Computed values

formula	space group	case	method	electronic DOS in a window of about ±0.2 eV centered on the Fermi energy [states/eV per atom]
Pt3HfB	Pm-3m	in the unit cell of HfRh3B	r²SCAN	0.680